Computed values

Crystal; Symmetry; Theory; Remark; Result; expt.
WC(10-10)/MnPt(001) interface; -; r²SCAN+rVV10; -; "work of separation 4.76 J/m²; shortest distance across 2.07 Å; contact potential 1.08 eV"; -
Ru(0001) in contact with SnO2-terminated BaSnO3(001); -; r²SCAN+rVV10; this method failed a lab check: a work of adhesion's change between two substrates; "work of separation 2.03 J/m²; work of adhesion (at most twice the metal's surface energy) 2.03 J/m²; contact angle 112 degrees"; -
SrS(100)/NaInSe2(11-20) interface; -; r²SCAN+rVV10; -; "work of separation 0.454 J/m²; shortest distance across 2.57 Å; interface dipole -0.739 eV"; -
RbLaO2(10-14) on top of GaAs(110); -; r²SCAN+rVV10 with HSE06 band edges; -; "valence offset (film less substrate) -1.57 eV; conduction offset (film less substrate) 1.87 eV"; -
Cu2MgSiSe4(010) covered by MgPd(111); -; r²SCAN+rVV10 with HSE06 band edges; this method failed a lab check: a barrier's change between two metals on one substrate; "electron barrier 1.05 eV; hole barrier 1.07 eV"; -
ZrW2(110)/Ag2F(01-11) interface; -; r²SCAN+rVV10; -; "work of separation 3.25 J/m²; shortest distance across 2.10 Å; contact potential -0.368 eV"; -
TaP(101)/PrMg2(110) interface; -; r²SCAN+rVV10; -; "work of separation 3.04 J/m²; shortest distance across 2.47 Å; contact potential 2.29 eV"; -
Pm-3m HfRu(110) on I4mm BaSrTi2O6(100) [perovskite (110)]; -; r²SCAN+rVV10 with HSE06 band edges; this method failed a lab check: a barrier's change between two metals on one substrate; "electron barrier 0.104 eV; hole barrier 3.20 eV"; -
R-3m TlBiS2(10-14) on Fm-3m PbSe(110); -; r²SCAN+rVV10; -; "work of separation 0.500 J/m²; shortest distance across 2.88 Å; interface dipole -0.206 eV"; -
CsPbCl3(100)/tetragonal BaTiO3(100) interface; -; r²SCAN+rVV10; -; "work of separation 1.13 J/m²; shortest distance across 2.55 Å; interface dipole 0.152 eV"; -
PtSe2/MoSTe van der Waals heterostructure; -; r²SCAN+rVV10; -; "binding energy 16.7 meV/Å²; spacing 3.70 Å; interface dipole 0.241 eV"; -
WSeTe/PtTe2 van der Waals heterostructure; -; r²SCAN+rVV10; -; "binding energy 15.6 meV/Å²; spacing 3.91 Å; interface dipole -0.141 eV"; -
B(01-12) on top of rhombohedral Al2O3(01-12); -; r²SCAN+rVV10 with HSE06 band edges; -; "valence offset (film less substrate) 4.89 eV; conduction offset (film less substrate) -1.26 eV"; -
TbVO4(110)/Cu2O(111) interface; -; r²SCAN+rVV10; -; "work of separation 1.24 J/m²; shortest distance across 1.84 Å; interface dipole 0.164 eV"; -
P21/m ZrS3(001) on Cmc21 Al4CO4(110); -; r²SCAN+rVV10; -; "work of separation 0.238 J/m²; shortest distance across 2.59 Å; interface dipole -0.830 eV"; -
Sn(101)/V8N(100) interface; -; r²SCAN+rVV10; -; "work of separation 3.15 J/m²; shortest distance across 2.64 Å; contact potential -0.493 eV"; -
rhombohedral InSe(0001) on top of hexagonal MoTe2(0001); -; r²SCAN+rVV10 with HSE06 band edges; -; "valence offset (film less substrate) -0.464 eV; conduction offset (film less substrate) -0.549 eV"; -
LiZnN(110) on top of KMgF3(110); -; r²SCAN+rVV10 with HSE06 band edges; -; "valence offset (film less substrate) 6.96 eV; conduction offset (film less substrate) -0.935 eV"; -
junction between Si and Si0.875Ge0.0625Sn0.0625, strained to Si (001); -; HSE06 with spin–orbit coupling; -; "electron barrier from the first layer into the second -0.00220 eV; hole barrier from the first layer into the second -0.299 eV; theoretical first layer's gap 1.12 eV; theoretical second layer's gap 0.822 eV"; -
monoclinic Al2O3(100) covered by PtGe2(010); -; r²SCAN+rVV10 with HSE06 band edges; this method failed a lab check: a barrier's change between two metals on one substrate; "electron barrier 2.00 eV; hole barrier 4.63 eV"; -
Sr2Ti2Sb2OF2; I4/mmm; r²SCAN; -; theoretical band gap 0.0 eV; -
a-HfO2–Cd interface; -; r²SCAN; a learned potential made the glass; "work function of the parted electrode 3.85 eV; unrelaxed work of separation 0.511 J/m²"; -
Ta(110) in contact with NaF(110); -; r²SCAN+rVV10; this method failed a lab check: a work of adhesion's change between two substrates; "work of separation 1.04 J/m²; work of adhesion (at most twice the metal's surface energy) 1.04 J/m²; contact angle 129 degrees"; -
orthorhombic OsSi2; Cmce; r²SCAN; -; "density 9.66 g/cm³; energy above competing phases -105 meV/atom; cohesive energy 6.30 eV/atom"; density 9.66 g/cm³ (orthorhombic, X-ray density, X-ray diffraction)
La2O2S(0001)/YCuS2(001) interface, lattice match 3; -; r²SCAN+rVV10; -; "work of separation 0.558 J/m²; shortest distance across 1.98 Å; interface dipole -0.490 eV"; -
Sn(100) in contact with BaO-terminated BaSnO3(001); -; r²SCAN+rVV10; this method failed a lab check: a work of adhesion's change between two substrates; "work of separation 0.620 J/m²; work of adhesion (at most twice the metal's surface energy) 0.620 J/m²; contact angle 87.5 degrees"; -
Mo2N(101)/Ta2O5(110) interface; -; r²SCAN+rVV10; -; "shortest distance across 2.06 Å; interface dipole 0.328 eV"; -
Fm-3m Co2FeAl(110) on Pnma CaSnO3(001); -; r²SCAN+rVV10 with HSE06 band edges; this method failed a lab check: a barrier's change between two metals on one substrate; "electron barrier 0.207 eV; hole barrier 4.00 eV"; -
Sc2C(0001)/CaO(100) interface; -; r²SCAN+rVV10; -; "shortest distance across 2.30 Å; interface dipole 3.49 eV"; -
tetragonal AgIr5La8; I-4; r²SCAN; -; "shear modulus 16 GPa; Young's modulus 45 GPa"; -
rhombohedral LaAlO3(0001) on top of BaSiO3(001); -; r²SCAN+rVV10 with HSE06 band edges; -; "valence offset (film less substrate) -0.295 eV; conduction offset (film less substrate) -1.51 eV"; -
(Ag,Ac)Ox-inserted amorphous SiO2/HfO2 (inserted cations: 75% Ag, 25% Ac); -; r²SCAN; a learned potential made the glass; "threshold shift -0.914 V; added thickness 2.23 Å; energy per cation from its crystalline oxide -0.160 eV"; -